## Ba4FeNiO8 (Pc), neutral oxygen vacancy (VO) (site 8 of 8), 28-atom host supercell
DFT (PBE) results
density of electronic states g(E) within roughly 0.4 eV on either side of the Fermi level: 0.285 states/eV per atom
spin polarization near the Fermi level: 20.95 %
M_tot per cell: 12.2 μ_B
largest on-site spin moment: 2.599 μ_B

## Hf3TiSi2Ge2 (Fmmm)
DFT (PBEsol) results
density of electronic states g(E) within roughly 0.4 eV on either side of the Fermi level: 0.546 states/eV per atom

## ZrTi3Si8 (Amm2), neutral silicon vacancy (VSi) (next to 4 Si and 4 Ti), 36-atom host supercell
DFT (r2SCAN) results
density of electronic states g(E) within roughly 0.4 eV on either side of the Fermi level: 0.279 states/eV per atom

## Nb2W2Mo (I4/mmm)
DFT (LDA) results
density of electronic states g(E) within roughly 0.4 eV on either side of the Fermi level: 0.511 states/eV per atom

## VFeB2 (Amm2), platinum at the iron position (Pt_Fe), site fraction 1/7
DFT (PBE) results
density of electronic states g(E) within roughly 0.4 eV on either side of the Fermi level: 0.579 states/eV per atom
spin polarization near the Fermi level: -9.25 %
M_tot per cell: 10.64 μ_B
largest on-site spin moment: 1.688 μ_B

## PdNi3Si4 (Pm)
DFT (PBE) results
density of electronic states g(E) within roughly 0.4 eV on either side of the Fermi level: 0.288 states/eV per atom

## LaNiSi (I4_1md), neutral lanthanum vacancy (VLa), 30-atom host supercell
DFT (r2SCAN) results
remark: doubtful: the average over energy may be far from the value at the Fermi level itself, and can even change the other way
density of electronic states g(E) within roughly 0.4 eV on either side of the Fermi level: 0.711 states/eV per atom

## SiSn (R3m), antimony at the tin position (SbSn) (next to 4 Sn), site fraction 1/16
DFT (PBEsol) results
density of electronic states g(E) within roughly 0.4 eV on either side of the Fermi level: 0.171 states/eV per atom

## Zr5Al2C3 (C2/m), P substituting for C (site 2 of 2), 1 in 9
DFT (r2SCAN) results
density of electronic states g(E) within roughly 0.4 eV on either side of the Fermi level: 0.330 states/eV per atom

## NaAlSi (P4/nmm)
DFT (r2SCAN) results
density of electronic states g(E) within roughly 0.4 eV on either side of the Fermi level: 0.104 states/eV per atom

## PdNiGeSi (Pmn21)
DFT (PBE) results
density of electronic states g(E) within roughly 0.4 eV on either side of the Fermi level: 0.299 states/eV per atom

## Ag6AlSn (Pmm2)
DFT (PBE) results
density of electronic states g(E) within roughly 0.4 eV on either side of the Fermi level: 0.291 states/eV per atom

## cubic Laves phase ZrMo2, neutral zirconium vacancy (VZr), 24-atom host supercell
DFT (PBE) results
density of electronic states g(E) within roughly 0.4 eV on either side of the Fermi level: 0.861 states/eV per atom

## AuCd (R-3m), neutral gold vacancy (VAu), 32-atom host supercell
WC results
density of electronic states g(E) within roughly 0.4 eV on either side of the Fermi level: 0.288 states/eV per atom

## SnGe3 (P3m1), neutral tin vacancy (VSn) (site 2 of 2), 32-atom host supercell
DFT (r2SCAN) results
remark: doubtful
density of electronic states g(E) within roughly 0.4 eV on either side of the Fermi level: 0.219 states/eV per atom

## 211 MAX phase vanadium aluminium carbide, indium at the aluminum position (In_Al), site fraction 1/8
DFT (r2SCAN) results
density of electronic states g(E) within roughly 0.4 eV on either side of the Fermi level: 0.550 states/eV per atom

## Ni3Au2Cd3 (Pmmm), neutral cadmium vacancy (VCd) (next to 4 Au, 4 Cd and 4 Ni), 32-atom host supercell
DFT (PBE) results
density of electronic states g(E) within roughly 0.4 eV on either side of the Fermi level: 0.669 states/eV per atom

## Si4C3Ge (P-4m2)
DFT (PBE) results
density of electronic states g(E) within roughly 0.4 eV on either side of the Fermi level: 0.166 states/eV per atom

## Ta3Te4S2, sheet
DFT (PBE) results
density of electronic states g(E) within roughly 0.4 eV on either side of the Fermi level: 0.515 states/eV per atom

## BaSrTiMnO6 (Pmmm)
DFT (PBEsol) results
remark: doubtful
density of electronic states g(E) within roughly 0.4 eV on either side of the Fermi level: 0.085 states/eV per atom
spin polarization near the Fermi level: 85.63 %

## CsTlBr3 (Pm-3m)
DFT (PBE) results
density of electronic states g(E) within roughly 0.4 eV on either side of the Fermi level: 0.210 states/eV per atom

## Ir2Pd (I4/mmm), In substituting for Pd, under -0.8% of biaxial strain in the (001) plane, 20% In
rev-vdW-DF2 results
density of electronic states g(E) within roughly 0.4 eV on either side of the Fermi level: 1.076 states/eV per atom

## Sn4S3Se4Te (P3m1)
r²SCAN+D3(BJ) results
density of electronic states g(E) within roughly 0.4 eV on either side of the Fermi level: 0.112 states/eV per atom

## Co2CuAu3In6 (P2/m)
DFT (LDA) results
density of electronic states g(E) within roughly 0.4 eV on either side of the Fermi level: 0.558 states/eV per atom
largest on-site spin moment: 0.000 μ_B